First-principles data

NbN [P6̄m2], lithium diffusing by the vacancy mechanism, Nb-site substitutional–vacancy pair, vacancy also on the Nb site; r²SCAN; lithium Bader net charge in the minimum-energy state 0.88 e; magnetic moment of the lithium atom in the minimum-energy configuration 0 μ_B; relaxation volume in the lowest-energy state -7.7 Å3; shortest Li-N distance in the lowest-energy state 2.17 Å; shortest Li-Nb distance in the lowest-energy state 2.74 Å